Na3AsSe3 in P213 by SevenNet-l3i5 (machine-learned potential) => formation enthalpy -0.82 eV atom⁻¹
triclinic HfSn3S8 in P1, neutral V_S (site 1 of 8), calculated in a cell of 48 atoms by PBE+D3(BJ) => theoretical widest band gap in the vicinity of the Fermi level 0.342 eV, theoretical HOMO-LUMO gap 0.000 eV
Ti2Sn2S7Se in P3m1, neutral Ti-on-Sn antisite (site 1 of 2), 36-atom cell, from the pure elements by MACE-MPA-0+D3(BJ) (machine-learned potential) => formation enthalpy -2.09 eV
monoclinic CoNiAl2 in P2_1, (1 0 0) surface plane, 9.1 Å thick film by GGA-PBEsol => workfunction 4.62 eV
BaTiGe in P4/nmm, under -1.6% of biaxial strain in the (001) plane by RPBE => density of electronic states g(E) within roughly 0.4 eV on either side of the Fermi level 1.168 states/eV per atom
Na2BrCl in P4/mmm by GGA-PBEsol => transverse acoustic velocity vT in polycrystalline form 2.209 km s⁻¹, Debye temperature from elastic wave velocities 253.6 K
Sn3Si3N8 in P-6, neutral N vacancy (next to 2 Si), 28-atom cell, from the pure elements by GGA-PBEsol (remark: doubtful: the cell's symmetry or starting geometry may have kept it from a lower structure) => formation enthalpy 3.03 eV
monoclinic HfZr2TiO8 in Pm, neutral Ti_Zr (4-fold site), calculated in a cell of 24 atoms by GGA-PBE => mean radial shift ⟨Δr⟩ of the defect's first neighbours (negative if inward) -0.157 angstrom, largest atomic shift in the host crystal 0.196 angstrom
trigonal ordered GaSe0.875S0.125 in P3m1, neutral V_Ga (site 5 of 8), calculated in a cell of 48 atoms by PBE+D3(BJ) (remark: doubtful) => net spin magnetic moment per cell 0.109 μ_B, highest spin moment of any atom 0.005 μ_B
orthorhombic ordered In0.4Ga0.6Sb in Imm2, Ge_Sb (next to 4 Ga), 20% Ge doping by r²SCAN => unit-cell edge length a 4.348 angstrom, b-axis lattice constant 22.14 angstrom, c-axis lattice parameter 6.206 angstrom, average distance from the dopant site to its 4 nearest neighbors 2.496 angstrom, relative change in mean atomic volume -4.609 %
trigonal CsRbSnF6 in P3m1, (11-20) surface plane, 6.2 Å thick film by revPBE => CBM depth below vacuum 2.21 eV
orthorhombic ordered Hf0.75Ti0.25O2 in Immm by GGA-PBEsol => volume per atom 11.8 Å³/atom